Simulation summary

Task: estimate the r2SCAN+U result for CaFeF6 (C2/c).
Answer: average volume per atom 13.9 Å^3/atom

Q: What does DFT-r2SCAN give for Ti2HO (P-3m1, trigonal)?
A: The average volume per atom is 9.3 Å^3/atom.

Q: What does DFT-r2SCAN give for RuIrCu2Zn4 (P4/mmm, tetragonal)?
A: The shear modulus is 63 GPa and the Young's modulus E is 168 GPa.

Q: What does r2SCAN+rVV10 give for 1T-cobalt ditelluride?
A: The ΔE_f is -0.17 eV/atom.
When CoTe2 (Pnnm) is measured, the formation enthalpy is -19.5 kcal/mol (measured at 603-723 K, corrected to 298 K with estimated heat capacity change, emf cell).

Task: estimate the DFT-r2SCAN result for PdPt2CuZn2 (P4/mmm, tetragonal).
Answer: K_0 185 GPa

Task: estimate the DFT-r2SCAN result for BeB2C4 (Cm, monoclinic).
Answer: magnetic moment 0.00 μB per atom

Q: What does r2SCAN linear response give for VCl2 (vanadous chloride) (Pmma, orthorhombic)?
A: The energy width of the spin-wave dispersion from a linear-response (LR) calculation is 118 meV, the Curie-Weiss temperature from linear response is -467 K and the spin-wave velocity (linear response) is 44.5 km s⁻¹.
In experiments on VCl2 (CdI2 type, P-3m1), the Curie-Weiss temperature is -437 K (from high-temperature susceptibility, magnetic susceptibility).

Task: estimate the r2SCAN+rVV10 result for FeGa2O4 (I41/amd, tetragonal).
Answer: average volume per atom 10.4 Å^3/atom